Calculated properties

A neutral Hf-on-Ge antisite defect (site 2 of 2) in HfZrGe$_2$O$_8$ (space group No. 82) (relative to the pure elements, supercell of 24 atoms) was studied in PBE (remark: doubtful), where its ΔE$_f$ equals -4.85 eV. Within PBEsol, a neutral As interstitial in Al7As4Sb3 (space group R3m) (42-atom cell, from the pure elements) is found to have a ΔE$_f$ of 2.40 eV. Within r2SCAN, a neutral Ga-on-P antisite defect in GaP (gallium(III) phosphide) (space group No. 166) (28-atom supercell at +0.75% equibiaxial strain parallel to (0001), P-rich growth conditions) (remark: doubtful: it includes the strain energy of another functional's geometry) is found to have a ΔE$_f$ of 2.80 eV. Within PBE, a neutral Ru-on-Ir antisite defect (site 1 of 2) in TiRuIr$_2$O$_8$ (space group No. 47) (relative to the pure elements, supercell of 24 atoms) is found to have a ΔE$_f$ of -0.78 eV. A neutral Si vacancy (site 1 of 2) in PtPdSi2 (space group P21/m) (32-atom cell, from the pure elements) was studied in PBE, where its ΔE$_f$ equals 0.70 eV. A neutral Al-on-Se antisite defect in a sheet of Al$_2$SeS (relative to the pure elements, supercell of 36 atoms) was studied in revPBE+D3(BJ) (remark: doubtful: it includes the strain energy of another functional's geometry), where its ΔE$_f$ equals 4.20 eV. A neutral Bi vacancy in InGaAsBi (space group Pmm2) (under +2.4% of biaxial strain in the (100) plane ({100} on the underlying tetragonal axes), 32-atom cell, from the pure elements) was studied in RPBE (remark: doubtful: it includes the strain energy of another functional's geometry), where its ΔE$_f$ equals 0.93 eV. A neutral Se vacancy in Cd2SSe (space group R-3m) (28-atom cell, from the pure elements) was studied in PET-MAD-S 1.6 (machine-learned potential), where its ΔE$_f$ equals 1.84 eV. A neutral Al-on-Ti antisite defect in TiAl (titanium aluminide) (space group No. 187) (36-atom host supercell, Al-rich regime) was studied in PBEsol, where its ΔE$_f$ equals -1.14 eV. A neutral vanadium monovacancy in VZn$_3$ (space group No. 221) (32-atom host supercell, V-rich regime) was studied in MACE-MPA-0 (machine-learned potential), where its ΔE$_f$ equals 0.83 eV. Within LDA, a neutral Ga-on-Al antisite defect in Ga$_2$AlAs$_3$ (space group No. 8) (relative to the pure elements, supercell of 30 atoms) (remark: doubtful: it includes the strain energy of another functional's geometry) is found to have a ΔE$_f$ of 0.34 eV. Within MS2, a neutral Hf monovacancy (site 1 of 3) in Hf$_3$Zr$_3$CN$_5$ (space group No. 8) (relative to the pure elements, supercell of 36 atoms) (remark: doubtful: it includes the strain energy of another functional's geometry) is found to have a ΔE$_f$ of 5.11 eV. A neutral Al-on-Ga antisite defect in ScGaAl$_2$O$_6$ (space group No. 146) (relative to the pure elements, supercell of 40 atoms) was studied in SevenNet-0 (machine-learned potential), where its ΔE$_f$ equals -2.78 eV. A neutral Pb monovacancy in Pb$_2$SSe (space group No. 166) (relative to the pure elements, supercell of 28 atoms) was studied in PW91 (remark: doubtful: it includes the strain energy of another functional's geometry), where its ΔE$_f$ equals 2.41 eV. Within MACE-MPA-0 (machine-learned potential), a neutral Ru-on-Co antisite defect in RuCoAl$_2$ (space group No. 123) (relative to the pure elements, supercell of 32 atoms) is found to have a ΔE$_f$ of -0.11 eV. A neutral S monovacancy (next to 3 In and 1 Zn) in rhombohedral ZIS (space group No. 160) (relative to the pure elements, supercell of 28 atoms) was studied in LDA (remark: doubtful: it includes the strain energy of another functional's geometry), where its ΔE$_f$ equals 2.20 eV. A neutral Ag vacancy (site 7 of 10) in Ag10Cu2Sn3Sb (space group Pm) (32-atom cell, from the pure elements) was studied in revPBE (remark: doubtful: it includes the strain energy of another functional's geometry), where its ΔE$_f$ equals 0.25 eV. A neutral S-on-Se antisite defect in MgCdSSe (space group No. 25) (relative to the pure elements, supercell of 32 atoms) was studied in r2SCAN, where its ΔE$_f$ equals -0.27 eV. Within PBE+D3(BJ), a neutral Hg-on-Cd antisite defect in CdHgI$_4$ (space group No. 115) (relative to the pure elements, supercell of 24 atoms) is found to have a ΔE$_f$ of 0.83 eV. Neutral interstitial Pb in clausthalite (lead(II) selenide) (32-atom host supercell, Pb-rich regime) was studied in r²SCAN+rVV10 (remark: doubtful: it includes the strain energy of another functional's geometry), where its ΔE$_f$ equals 2.68 eV. Within LDA, a neutral Ge vacancy in GeSn3 (space group P2/m) (32-atom cell, Sn-rich) is found to have a ΔE$_f$ of 0.97 eV. Within r²SCAN+D4, the neutral H interstitial in cuprite-type silver(I) oxide (24-atom host supercell, O-rich regime) is found to have a ΔE$_f$ of -0.13 eV. A neutral Se monovacancy in a sheet of GeSSe (-1% in-plane biaxial strain, 36-atom supercell, referenced to the pure elements) was studied in r2SCAN (remark: doubtful: it includes the strain energy of another functional's geometry), where its ΔE$_f$ equals 0.11 eV. Within SevenNet-0 (machine-learned potential), a neutral C-on-Si antisite (site 3 of 3) in SnSiC2 (space group P3m1) (36-atom cell, from the pure elements) is found to have a ΔE$_f$ of 4.83 eV. Within PBE+D3(BJ), a neutral O vacancy (next to 3 Mo) in WMoO4 (space group P-6m2) (24-atom cell, from the pure elements) is found to have a ΔE$_f$ of 4.49 eV. Within SevenNet-0 (machine-learned potential), a neutral Cd monovacancy in ScCdAlO$_4$ (space group No. 160) (relative to the pure elements, supercell of 28 atoms) is found to have a ΔE$_f$ of 4.10 eV. The neutral Li interstitial in titania-II (24-atom host supercell, O-rich regime) was studied in PBE (remark: doubtful: it includes the strain energy of another functional's geometry), where its ΔE$_f$ equals -0.72 eV. The neutral H interstitial in MgZnSn$_2$O$_6$ (space group No. 146) (relative to the pure elements, supercell of 40 atoms) was studied in PBEsol, where its ΔE$_f$ equals 1.06 eV. Within PBEsol, a neutral S vacancy (site 1 of 2) in Ge4S2SeTe (space group Pm) (32-atom cell, from the pure elements) (remark: doubtful: it includes the strain energy of another functional's geometry) is found to have a ΔE$_f$ of 2.39 eV. A neutral Sb vacancy (next to 3 Se and 2 Te) in a sheet of As2Sb2Se3Te3 (30-atom cell, from the pure elements) was studied in PET-OMat-S (machine-learned potential), where its ΔE$_f$ equals 1.15 eV. Within PET-OMAD-S (machine-learned potential), a neutral N vacancy (next to 6 Zr) in HfZr2CN2 (space group P3m1) (24-atom cell, from the pure elements) is found to have a ΔE$_f$ of 3.56 eV. Neutral interstitial Mg in BaSrMgTeO$_6$ (space group No. 216) (relative to the pure elements, supercell of 40 atoms) was studied in SCAN (remark: doubtful: it includes the strain energy of another functional's geometry), where its ΔE$_f$ equals 3.48 eV.